[r2SCAN] Ta2MoN3 (#189): formation energy = -1.0 eV per atom
[r²SCAN+rVV10] Na3SbTe3 (#198): change of the mean refractive index with pressure = 135.73 10⁻³ per GPa, largest stress-optic coefficient = 71.69 per TPa, largest acousto-optic figure of merit for longitudinal sound = 547.83 10⁻¹⁵ s³/kg, largest Brillouin figure n⁷p²/ρv = 5352 10⁻⁹ m² s/kg
[r²SCAN+U] Mg2FeNb2O8 (C2/c): volume = 11 Å³ per atom
[r²SCANh, of the electrons alone, at long wavelengths] AlRe3O12 (#161): birefringence = 0.030, refractive index = 1.618
[r²SCAN, with independent particles] Sc3Zr2N4 (#166): film's extinction coefficient k at 365 nm = 0.89, film's refractive index n at 365 nm = 1.75
[HSE06 with spin-orbit coupling] PtGeSe (#198): theoretical band gap = 1.1 eV
[r2SCAN] CdHfN2 (#156): volume = 14 Å³ per atom
[r2SCAN] Hf3Sn (P63/mmc): spin polarisation of the current, negative for the minority spin = 0.00 %, lowest plasma frequency of any direction = 2.86 eV, highest plasma frequency of any direction = 3.75 eV, resistivity times mean free path = 17.8 10⁻¹⁶ Ω m², resistivity times mean free path, along the best axis = 12.7 10⁻¹⁶ Ω m², resistivity times mean free path, along the worst axis = 22.1 10⁻¹⁶ Ω m²
[r2SCAN] Be4B (#87): density = 2.08 g/cm³, energy above competing phases = 351 meV/atom, cohesive energy = 3.96 eV/atom, states at Fermi level = 0.23 per eV per atom [measured: Be4B (tetragonal, P4/nmm): density = 1.94 g/cm³ (theoretical density)]
[r2SCAN] Nd3HgHf3SbO14 (#152): volume = 14 Å³ per atom
[r²SCAN+rVV10] In5Sn2Bi5 (C2/m): density = 8.91 g/cm³, energy above competing phases = 120 meV/atom, cohesive energy = 2.65 eV/atom, states at Fermi level = 0.52 per eV per atom
[r2SCAN] Ba5Y3Zn3TaO15 (#186): volume = 15 Å³ per atom
[r2SCAN] Al6MoO12 (#148), (11-26) slab: surface energy = 1.6 J/m²
[Meep, on r²SCAN] TiRe4N3 (#187), gap: HSE06, wavelength: 365, period: 100, width: 27, height: 150: wire-grid extinction ratio at 365 nm = 50.6 dB, wire-grid transmittance at 365 nm = 66 %
[r2SCAN] KNbMo2Si6N12 (P63/mcm): formation energy = -1.2 eV per atom
[r2SCAN] ScRh2In (I4/mmm), (114) surface: surface energy = 1.6 J/m²
[r2SCAN] PdGe (#63): spin polarisation of the current, negative for the minority spin = 0.00 %, lowest plasma frequency of any direction = 4.79 eV, highest plasma frequency of any direction = 6.69 eV, resistivity times mean free path = 11.9 10⁻¹⁶ Ω m², resistivity times mean free path, along the best axis = 9.5 10⁻¹⁶ Ω m², resistivity times mean free path, along the worst axis = 17.9 10⁻¹⁶ Ω m²
[r2SCAN] Be4SiAs2Se3 (#119): density = 4.18 g/cm³, energy above competing phases = 11 meV/atom, cohesive energy = 3.99 eV/atom
[r2SCAN] CaSc4Rh5 (#123): theoretical band gap = 0.0 eV
[r2SCAN] AgIr3O8 (#12), treated as non-magnetic: formation energy = -0.7 eV per atom
[r2SCAN] orthorhombic MgGeN2 (#33): formation energy = -0.7 eV per atom
[r²SCAN+rVV10] Mg2IrSn (#136): shear modulus = 47 GPa, Young's modulus = 120 GPa
[r2SCAN] Nd7Ru8O24 (#6): bulk modulus = 197 GPa
[strained cells' stresses (r²SCAN)] BaCuScS3 (Cmcm): longitudinal modulus, as AMSET was given it = 116 GPa